Calculated properties

When NiLaGe3 (311) (Cmmm, orthorhombic) (no spin) is calculated with r²SCAN, the specific surface energy is 1.0 J m-2.